## Y2NBrF (P-3m1)
rev-vdW-DF2 results
heat of formation: -2.42 eV per atom

## CuTa3O8 (Pmma)
r²SCANh results
theoretical minimum vertical gap between the valence and conduction bands: 2.08 eV
theoretical SOC-corrected band gap: 1.99 eV
mass density: 8.40 g cm⁻³
decomposition energy (negative if stable): 64 meV atom⁻¹

## ZnGa3SnN5 (P21), temperature: 300
r2SCAN results
lattice contribution to the thermal conductivity at 300 K, maximized over direction (Boltzmann equation, r2SCAN functional): 69.69 W/m-K
average lattice thermal conductivity κL at 300 K without isotope scattering (Boltzmann transport equation, r2SCAN): 69.41 W/m-K
four-phonon contribution to the total scattering rate of heat-carrying phonons at 300 K (BTE, r2SCAN): 3.6 %
Λ50 at 300 K (phonon BTE, r2SCAN): 491.2 nm
a-axis lattice thermal conductivity at 300 K (r2SCAN, phonon BTE): 66.90 W/m-K
lattice thermal cond. κ_latt ∥ b (T = 300 K, r2SCAN, Boltzmann eq.): 69.69 W/m-K

## Li3Rh (Fm-3m)
r2SCAN results
magnetic moment per atom: 0.00 μ_B/atom

## TiMoRe2 (P4/mmm)
r2SCAN results
imaginary part of the interband dielectric function averaged over 800–2500 nm: 50.7
⟨σ_abs⟩/V over the 700–1350 nm band for a small sphere in H₂O: 3.4 μm² per μm³
⟨σ_abs⟩/V over the 400–700 nm band for a small sphere in H₂O: 9.0 μm² per μm³

## CuAlSi2P4 (I-42m)
HSE06 results
theoretical band gap: 1.28 eV

## LiAlSiS4 (I-4)
HSE06 results
theoretical band gap: 4.23 eV

## Dy2Ir3Al(20-25) (R-3m)
r2SCAN results
surface energy γ: 1.87 J m⁻²

## NiRhIn2 (P4/mmm)
r²SCAN+rVV10, with independent particles results
k_film(193 nm): 2.60
index of refraction of the film at 193 nm: 1.97
thickness for OD 3 at 193 nm: 40 nm

## ordered Mg0.5Zn0.5S (P-4m2)
HSE06 results
heat of formation: -1.26 eV per atom

## Ga2HfS4 (P3m1)
r²SCAN+rVV10 results
magnetic moment per atom: 0.00 μ_B/atom

## SrSc3Te6 (C2/m), spin-orbit: if heavy
the Boltzmann equation for a metal (r²SCAN, scaled by Ziman's formula, with PBEsol's spin-orbit correction) results
phonon-limited resistivity at 77 K from the Ziman formula (r2SCAN, including any spin-orbit correction): 9.85 μΩ cm

## Na2HfF6 (P-3m1)
r²SCAN0 results
mean atomic volume: 14.3 A^3/atom

## KBa11Ru4H24O3F (Pm)
r2SCAN results
mean atomic volume: 14.6 A^3/atom

## YGe3 (Cmcm), (130) surface
LDA results
surface energy γ: 1.13 J m⁻²

## SrPb3Cu8O8 (P-1)
r²SCAN+U results
elastic shear modulus: 16 GPa
Young's modulus (Y): 45 GPa